DFT results

When Mo2RuB2 (space group Pnnm) (r2SCAN structure, axes c < a < b) is calculated with LAK + Boltzmann transport with a constant mean free path (remark: the same calculation in r2SCAN missed its lab check; the mean Hall coefficient's sign depends on the scattering that is assumed; so anisotropic that a polycrystal's value can lie far from the mean), the ordinary Hall coefficient R0 at 295 K in a weak field parallel to a (negative for electron-like carriers) is -1.45 ×10⁻¹⁰ m³/C, the low-field ordinary Hall constant at 295 K for a field applied along the b direction (positive if hole-like) is 0.619 ×10⁻¹⁰ m³/C, the low-field ordinary Hall coefficient RH at 295 K for B ∥ c is 0.847 ×10⁻¹⁰ m³/C and the ordinary ⟨RH⟩ (295 K, B → 0, orientation average) is 0.004 ×10⁻¹⁰ m³/C.

We ran PBEsol + Boltzmann transport with electron-phonon scattering on the La-Ga compound La3Ga (space group Pm-3m, cubic) (remark: the same calculation in r2SCAN missed its lab check on Hall coefficients for a constant mean free path; the lattice has imaginary phonons at 295 K in one or more functionals; the mean free path is too short for Boltzmann transport to be reliable; the phonons aren't converged) and found that its low-field Hall coefficient R0 at T = 295 K is -0.675 ×10⁻¹⁰ m³/C and its phonon-limited Hall mobility μH at 295 K is 0.57 cm²/(V s).